We ran LAK on r²SCAN geometries on a Zn atom (bonded to 5 O; 2.51 Å from the defect) at interstitial H (charge +1; as a hydroxyl; nearest metals Zn at 2.5 Å, Zn at 2.5 Å, In at 2.7 Å, In at 2.7 Å and In at 2.8 Å) in amorphous indium-zinc oxide (5:1 In:Zn) (remark: such values missed their lab check; a learned potential made the glass) and found that its quadrupole coupling C_Q of ⁶⁷Zn is -17.4 MHz. When the etch step (*Ge)(*GeH)2Ge(OH) + H2O(g) → (*Ge)(*GeH)Ge(OH)2 + *GeH2 (H2O breaking the Ge-Ge chain bond) on H-terminated Ge(110) (one H per surface Ge atom) (1.36 nm² surface cell) is calculated with HSE06-D3(BJ)//r²SCAN+rVV10 (remark: not checked against measurements), the adsorption energy before reaction (negative if bound) is -0.34 eV and the reaction energy (from the separated reactants to the product) is 0.98 eV.